{"compound": "bare monoclinic HfO2(-111)", "system": "N atom (in C2H6N; bonded to 2 C, and to 2 Hf of the surface) of the adsorbed product of the step SiMe3(NMe2) → SiMe3* + NMe2*, coverage 0.76 per nm²", "method": "HSE06 ΔSCF on r²SCAN+rVV10 geometries", "remark": "not checked against measurements; the product may have lower forms", "N 1s core-level shift relative to N bonded to 2 C and one Si in gas-phase SiMe3(NMe2) [eV]": -0.84}
{"compound": "Si(100)-(2×1), with one Cl on each dimer atom", "system": "N atom (in C8H24N4Zr; bonded to 2 C and Zr; one of 3 alike) of reacted Zr(NMe2)4 (split into C6H18ClN3Zr (with Cl from the slab, with no bond to the surface) and C2H6N (on Si)), coverage 0.85 per nm²", "method": "HSE06 ΔSCF on r²SCAN+rVV10 geometries", "remark": "not checked against measurements; other products may be lower", "N 1s BE shift vs. N bonded to 2 C and Zr in TDMAZ vapor [eV]": 0.13}
{"compound": "(0001) face of beta-Si3N4 bearing 6.0 NH2 and 6.0 NH species per square nanometre", "system": "N atom (in C5H15N2Si; bonded to 2 C and Si; one of 2 alike) of the adsorbed product of the step N-H* + SiMe2(NMe2)2 → N-SiMe(NMe2)2* + CH4, adsorbate coverage of 0.67 per nm²", "method": "r²SCAN ΔSCF on r²SCAN+rVV10 geometries", "remark": "not checked against measurements; the product may have lower forms", "N 1s core-electron binding energy shift (ΔCEBE) from N with 2 C and one Si as bonded neighbors in an isolated Me2Si(NMe2)2 molecule [eV]": -1.16, "initial-state N 1s binding-energy shift vs. N bound to 2 C and Si in gas-phase bis(dimethylamino)dimethylsilane [eV]": -0.31, "N 1s final-state shift referenced to N bonded to 2 C and Si in the free Me2Si(NMe2)2 molecule [eV]": -0.85}
{"compound": "a-SiO2 functionalized with OH at 4.1 groups/nm²", "system": "N atom (in C2H6NSn; bonded to 2 C and Sn) of the adsorbed product of the step O-H* + (O)2Sn(NMe2)2* → (O)3Sn(NMe2)* + HNMe2 (earlier: Sn(NMe2)4 binds at O-H and loses NMe2 as HNMe2, then the grafted group loses NMe2 as HNMe2 to another O-H), adsorbate coverage of 0.69 per nm²", "method": "PBEsol ΔSCF on r²SCAN+rVV10 geometries", "remark": "not checked against measurements; one small patch, and a learned potential made the glass; the surface is metastable, as it has a lower form; the product may have lower forms", "ΔBE(N 1s) relative to N bound to 2 C and Sn in TDMASn vapor [eV]": 0.96}
{"compound": "adsorbate-free Mo (110) facet", "system": "N atom (in C8H24N4Ta; bonded to 2 C and Ta, and to Mo of the surface; one of 3 alike) of the adsorbed product of the step Ta(NMe2)5 → Ta(NMe2)4* + NMe2*, adsorbate coverage of 0.89 per nm²", "method": "r²SCAN ΔSCF on r²SCAN+rVV10 geometries", "remark": "not checked against measurements; the product may have lower forms", "ΔE_B(N 1s) relative to the site-averaged E_B of N bound to 2 C and Ta in PDMAT vapor, after adding the adsorbate-free surface's work function [eV]": 0.97, "initial-state part of the N 1s shift (relative to N bonded to 2 C and Ta in gaseous Ta(NMe2)5, the mean over its unlike such atoms, after adding the adsorbate-free surface's work function) [eV]": 3.01, "final-state (screening) part of the N 1s shift (relative to N bonded to 2 C and Ta in gaseous Ta(NMe2)5, the mean over its unlike such atoms, after adding the adsorbate-free surface's work function) [eV]": -2.04}
{"compound": "bare α-Al2O3(0001)", "system": "N atom (bonded to 2 C and Zr, and to Al of the surface; one of 3 alike) of intact adsorbed Zr(NMe2)4, coverage 0.73 per nm²", "method": "PBEsol ΔSCF on r²SCAN+rVV10 geometries", "remark": "not checked against measurements", "N 1s BE shift vs. N bonded to 2 C and Zr in TDMAZ vapor [eV]": 0.80}
{"compound": "(2×2)-O/Ru(0001) (0.25 ML, hcp hollow)", "system": "N atom (in C6H18N3Ti; bonded to 2 C and Ti; one of 2 alike) of the adsorbed product of the step Ti(NMe2)4 → Ti(NMe2)3* + NMe2*, adsorbate coverage of 0.99 per nm²", "method": "PBEsol ΔSCF on r²SCAN+rVV10 geometries", "remark": "not checked against measurements; the product may have lower forms; the hole is probably overscreened in this small cell", "N 1s BE shift vs. N bonded to 2 C and Ti in Ti(NMe2)4(g) (adsorbate-free surface WF added) [eV]": 0.18}
{"compound": "adsorbate-free Ir (111) facet", "system": "N atom (bonded to 2 C and Si; one of 3 alike) of intact adsorbed SiH(NMe2)3, adsorbate coverage of 0.98 per nm²", "method": "RPBE ΔSCF on r²SCAN+rVV10 geometries", "remark": "not checked against measurements; at best metastable, as a reacted form is lower", "N 1s binding energy shift with respect to N bound to 2 C and one Si in gaseous tris(dimethylamino)silane after addition of the adsorbate-free substrate's work function [eV]": 0.44}
{"compound": "clean monoclinic ZrO2(-111) slab", "system": "N atom (in C9H24HfN3; bonded to 2 C and Hf, and to Zr of the surface; one of 2 alike) of the adsorbed product of the step Hf(NEtMe)4 → Hf(NEtMe)3* + NEtMe*, adsorbate coverage of 0.75 per nm²", "method": "r²SCAN ΔSCF on r²SCAN+rVV10 geometries", "remark": "not checked against measurements; the product may have lower forms", "N 1s binding energy shift vs. N bound to 2 C and Hf in gaseous TEMAH [eV]": 0.17, "initial-state N 1s binding energy shift with respect to N bound to 2 C and Hf in gaseous TEMAH [eV]": 1.21, "N 1s final-state shift vs. N bonded to 2 C and Hf in TEMAHf vapor [eV]": -1.04}
{"compound": "amorphous InGaZnO4 with 6.9 OH per nm²", "system": "N atom (in C8H25N4Sn; bonded to 2 C and Sn; one of 2 alike) of reacted Sn(NMe2)4 (turned into C8H25N4Sn (with H from the slab, on Ga and O)), coverage 0.86 per nm²", "method": "r²SCAN ΔSCF on r²SCAN+rVV10 geometries", "remark": "not checked against measurements; one small patch, and a learned potential made the glass; the surface is metastable, as it has a lower form; other products may be lower", "ΔBE(N 1s) relative to N bound to 2 C and Sn in TDMASn vapor [eV]": -0.09, "N 1s core-electron binding-energy shift excluding final-state relaxation, relative to N coordinated by 2 C and Sn in gas-phase Sn(NMe₂)₄ [eV]": 0.68, "final-state (screening) part of the N 1s shift (relative to N bonded to 2 C and Sn in gaseous Sn(NMe2)4) [eV]": -0.77}
{"compound": "SiO2 on Si3N4", "system": "N atom (bonded to 3 Si at 1.67 to 1.84 Å; 1.8 Å from the defect's centre; 1.8 Å into the amorphous Si3N4 from the interface) at a Si dangling bond (backed by two N and one O) (charge 0; spin moment 1 μB; 0.7 Å into the amorphous Si3N4 from the interface) in a stack", "method": "PBEsol ΔSCF on HSE06 geometries", "remark": "atoms' shifts narrowly missed their lab check; one small model of the interface; the mean of any spin-split line", "E_B − ⟨E_B⟩ for N 1s (average taken inside the amorphous Si3N4 without the defect) [eV]": 0.13}
{"compound": "wurtzite AlN", "space_group": "P63mc", "system": "vacancy of Al next to a vacancy of N, charge 0, atom: N with 3 Al at 1.78 to 1.80 Å, 2.1 Å from the defect", "method": "r²SCAN ΔSCF", "remark": "such values missed their lab check", "N 1s binding energy shift with respect to the pristine bulk [eV]": -1.91, "initial-state contribution to the N 1s core-level shift relative to the perfect crystal [eV]": -1.76, "screening contribution to the N 1s binding-energy shift with respect to the pristine crystal [eV]": -0.15}
{"compound": "Si3N4 on GaN(1-100)", "system": "N atom (bonded to 1 Si at 1.80 Å and 3 Ga at 1.95 to 1.99 Å; 0.7 Å into the GaN from the interface) in a stack", "method": "HSE06 ΔSCF", "remark": "atoms' shifts narrowly missed their lab check; one small model of the interface", "N 1s core-electron binding energy shift (ΔCEBE), with the GaN interior average set to zero [eV]": 0.41}
{"compound": "HfZrO4", "space_group": "Pc", "system": "F-N pair (F_{O}–N_{O}), polar orthorhombic phase, Hf and Zr in alternate (001) planes, charge 0, on the O site with 2 Zr at 2.04 to 2.16 Å and 1 Hf at 2.13 Å and the O site with 2 Hf at 2.12 to 2.24 Å and 2 Zr at 2.15 to 2.26 Å, atom: N with 2 Zr at 2.10 to 2.20 Å, 2 Hf at 2.12 to 2.17 Å, 1 F at 2.53 Å and 4 O at 2.60 to 2.72 Å, part of the defect", "method": "HSE06 ΔSCF on r²SCAN geometries", "remark": "such values missed their lab check", "N 1s core-level shift with respect to N_O in the -1 charge state [eV]": 0.26}
{"compound": "uncovered (111) face of CoSi2 with a terminal silicon–cobalt–silicon trilayer", "system": "N atom (bonded to 2 C and Ta; N-C 1.46 Å, N-Ta 2.04 Å; one of 3 alike) of intact adsorbed Ta(NMe2)5, adsorbate coverage of 0.91 per nm²", "method": "RPBE ΔSCF on r²SCAN+rVV10 geometries", "remark": "not checked against measurements; at best metastable, as a reacted form is lower; the hole is probably overscreened in this small cell", "core-level N 1s binding-energy shift (relative to N bonded to 2 C and Ta in gaseous Ta(NMe2)5, 1.44, 1.45 and 2.03 Å from its heavy neighbours, after adding the adsorbate-free surface's work function) [eV]": 0.56}
{"compound": "MgO", "system": "N-vacancy pair (N_{O}–Va_{O}), charge +1, atom: N with 6 Mg at 2.03 to 2.14 Å, part of the defect", "method": "PBEsol ΔSCF on r²SCAN geometries", "remark": "such values missed their lab check", "N 1s core-level shift with respect to N_O in the -1 charge state [eV]": 1.14}
{"compound": "diamond (C)", "system": "N-O pair (N_{C}–O_{C}), charge +1, atom: N with 3 C at 1.46 Å, part of the defect", "method": "PBEsol ΔSCF on r²SCAN geometries", "remark": "such values missed their lab check", "N 1s core-level shift with respect to N_C in the +1 charge state [eV]": -3.28}
{"compound": "wurtzite GaN", "space_group": "P63mc", "system": "interstitial H, charge -1, atom: N with 4 Ga at 1.91 to 1.97 Å, 2.4 Å from the defect", "method": "r²SCAN ΔSCF", "remark": "such values missed their lab check", "N 1s binding energy shift with respect to the pristine bulk [eV]": -0.81, "initial-state contribution to the N 1s core-level shift relative to the perfect crystal [eV]": -0.79, "screening contribution to the N 1s binding-energy shift with respect to the pristine crystal [eV]": -0.02}
{"compound": "(010)-oriented β-Ga2O3 with a hydroxylated surface (terminal OH: 5.8 × 10¹⁴ cm⁻², bridging OH: 5.8 × 10¹⁴ cm⁻²)", "system": "N atom (in C6H6N; bonded to H and C, and to Ga of the surface) of the adsorbed product of the step OH* + aniline → NHPh* + H2O, adsorbate coverage of 0.73 per nm²", "method": "HSE06 ΔSCF on r²SCAN+rVV10 geometries", "remark": "not checked against measurements; the product may have lower forms", "N 1s core-electron binding energy shift ΔCEBE relative to N with 2 H and C as bonded neighbours in aniline vapour [eV]": -2.89}